Computed values

GGA-PBEsol gives the band of the symmetric C-H stretch of CH3 bonded to C (3 modes per cell) at the reacting site after the step Si-H* + Hf(NEtMe)4 → Si-Hf(NEtMe)3* + HNEtMe on H-terminated Si(100)-(2×1) (one H per dimer atom) (cell covering 1.2 square nanometres) (remark: the product may have lower forms) a harmonic wavenumber (intensity-weighted mean) of 2948 cm-1.